{"formula": "Ba8AgBi5", "sg": "I-4", "xc": "r2SCAN+rVV10", "shear modulus [GPa]": 15.7, "Young's modulus [GPa]": 39.2, "Poisson ratio": 0.25, "density [g/cm³]": 6.32, "hydrostatic bulk modulus [GPa]": 26.0, "universal anisotropy index": 0.38}
{"formula": "Pt4GaSi", "sg": "P4/mmm", "xc": "DFT-r2SCAN", "remark": "metallic, and in good metals electrons carry most of the heat", "electronic thermal conductivity by Wiedemann Franz at 300 K [W/(m K)]": 250, "bulk over shear modulus": 2.97, "longitudinal sound speed [km/s]": 4.48, "transverse sound speed [km/s]": 2.16, "mean sound speed [km/s]": 2.43, "Debye temperature [K]": 288, "minimum lattice thermal conductivity [W/(m K)]": 0.78}